compound	space group	case	method	remark	result
CaCu5-type LaNi5	No. 191	neutral La monovacancy, at the La-rich extreme	DFT-r2SCAN	ends as Ni on La's site, 4.9 Å from a vacancy of Ni	E_form 4.18 eV
CaPd3Pt2	No. 191	-	DFT-r2SCAN	-	absolute value of the nuclear quadrupole coupling constant of palladium 9.28 MHz; highest Pd NQR frequency 2.66 MHz; electric field gradient (EFG) Vzz at platinum nuclei -2.58 ×10²¹ V/m²; Pt-site field-gradient asymmetry parameter 0.00
Bi4SnTe7	No. 164	p-type carriers	HSE06 + spin-orbit coupling	-	thermoelectric power (TEP) at 900 K with doping of 1e+18 per cubic centimetre -19 μV/K; thermoelectric power (TEP) at 900 K with doping of 1e+19 per cubic centimetre -6 μV/K; thermoelectric power (TEP) at 900 K with doping of 1e+20 per cubic centimetre 91 μV/K
CsK2Np2O7	P21/m	-	DFT-r2SCAN	-	nearest-neighbour Np–O distance 1.89 Å; nearest-neighbour K–O distance 2.63 Å; nearest-neighbour Cs–O distance 3.08 Å